Computed values

compound & symmetry & theory & result \\
\hline
tetragonal Fr$_5$CuO$_2$Po & P4/mmm, tetragonal & r²SCAN & lattice parameter along the a axis 6.146 angstrom; c 9.737 angstrom; density 6.410 g/cm^3; mean nearest-neighbour (NN) spacing 2.770 angstrom; shortest O nearest-neighbour distance 1.791 angstrom; largest O–ligand distance in the first coordination shell 1.791 angstrom \\
CaRu2GeAs & I4mm & r²SCAN & lattice parameter along the a axis 4.218 angstrom; c 10.10 angstrom; density 7.203 g/cm^3; mean nearest-neighbour (NN) spacing 2.585 angstrom; mean nearest-neighbour (NN) distance of arsenic for a coordination number of 5 2.466 angstrom \\